Al(110)/Na<sub>3</sub>PaF<sub>8</sub>(110) contact | r2SCAN+rVV10 with HSE06 band edges (remark: this method failed a lab check: a barrier's change between two metals on one substrate) | electron barrier 0.321 eV | hole barrier 5.99 eV
Pb(111) in contact with SiO<sub>2</sub>(110) (rutile type) | r2SCAN+rVV10 with HSE06 band edges | electron barrier 2.38 eV
ZrB2 on ZnTe(110) | r2SCAN with HSE06 band edges (remark: this method failed a lab check: a barrier's change between two contacts on one III–V crystal; this method failed a lab check: a barrier's change between two nitrides or other such compounds on Si or Ge) | electron barrier 1.21 eV | hole barrier 0.752 eV
film of ErSb on AlGaSb<sub>2</sub>(001) | r2SCAN with HSE06 band edges (remark: this method failed a lab check: a barrier's change between two contacts on one III–V crystal; this method failed a lab check: a barrier's change between two nitrides or other such compounds on Si or Ge; 4f levels left out) | electron barrier 0.827 eV | hole barrier 0.0211 eV
MnPt(001)/AgLaOS(001) contact | r2SCAN+rVV10 with HSE06 band edges (remark: this method failed a lab check: a barrier's change between two metals on one substrate) | electron barrier 1.76 eV | hole barrier 0.636 eV
Pb(111)/cubic GeTe(100) contact | r2SCAN+rVV10 with HSE06 band edges (remark: this method failed a lab check: a barrier's change between two metals on one substrate) | electron barrier 0.112 eV | hole barrier 0.170 eV
YSi(001)/Bi<sub>2</sub>TeO<sub>5</sub>(100) contact | r2SCAN+rVV10 with HSE06 band edges (remark: this method failed a lab check: a barrier's change between two metals on one substrate) | electron barrier 0.162 eV | hole barrier 2.93 eV
TiN(100)/BaBr<sub>2</sub>(100) contact | r2SCAN+rVV10 with HSE06 band edges (remark: this method failed a lab check: a barrier's change between two metals on one substrate) | electron barrier 0.634 eV | hole barrier 4.56 eV
ScSi(010)/Cu<sub>3</sub>NbS<sub>4</sub>(110) contact | r2SCAN+rVV10 with HSE06 band edges (remark: this method failed a lab check: a barrier's change between two metals on one substrate) | electron barrier 0.943 eV | hole barrier 1.64 eV
VSi2 on AlAs(001) | r2SCAN with HSE06 band edges (remark: this method failed a lab check: a barrier's change between two contacts on one III–V crystal; this method failed a lab check: a barrier's change between two nitrides or other such compounds on Si or Ge) | electron barrier 1.13 eV | hole barrier 0.861 eV
Au(111)/BaS<sub>3</sub>(101) contact, coincidence cell 2 | r2SCAN+rVV10 with HSE06 band edges (remark: this method failed a lab check: a barrier's change between two metals on one substrate) | electron barrier 1.31 eV | hole barrier 1.14 eV
film of HfSi<sub>2</sub> on InGaP<sub>2</sub>(110) | r2SCAN with HSE06 band edges (remark: this method failed a lab check: a barrier's change between two contacts on one III–V crystal; this method failed a lab check: a barrier's change between two nitrides or other such compounds on Si or Ge) | electron barrier 0.444 eV | hole barrier 1.29 eV
Sn(100) on Sn-ended SrSnO3(010) (orthorhombic perovskite structure) | r2SCAN+rVV10 with HSE06 band edges | electron barrier 0.712 eV
Mo(111)/ML ZrS<sub>3</sub> junction | r2SCAN+rVV10 with HSE06 band edges (remark: the sheet didn't stay whole; this method failed a lab check: a barrier's change between two contacts, against spectra) | electron barrier 0.0552 eV | hole barrier 1.97 eV
Ta(111)/CaGa<sub>2</sub>As<sub>2</sub>(10-14) contact | r2SCAN+rVV10 with HSE06 band edges (remark: this method failed a lab check: a barrier's change between two metals on one substrate) | electron barrier 0.844 eV | hole barrier -0.441 eV
TiN(100)/Rb<sub>2</sub>PtS<sub>2</sub>(011) contact | r2SCAN+rVV10 with HSE06 band edges (remark: this method failed a lab check: a barrier's change between two metals on one substrate) | electron barrier 0.592 eV | hole barrier 1.82 eV